{"compound": "Mo3Ag2Cu3", "space_group": "Amm2", "method": "hybrid DFT (HSE06)", "density of states within about 0.2 eV of the Fermi level [states/eV per atom]": 0.357}
{"compound": "CoNi3Pt2", "space_group": "P3m1", "method": "DFT (PBEsol)", "bulk modulus [GPa]": 245}
{"compound": "ordered Sn0.25Si0.375Ge0.375", "space_group": "Cm", "method": "DFT (LDA)", "remark": "doubtful: the gap is so narrow that the bands may be inverted", "hole mass (harmonic mean over directions) [m_e]": 0.105}
{"compound": "AlLaZnIn2", "space_group": "I4mm", "method": "DFT (PBEsol)", "remark": "without LO-TO splitting", "highest zone-center phonon frequency [cm-1]": 342}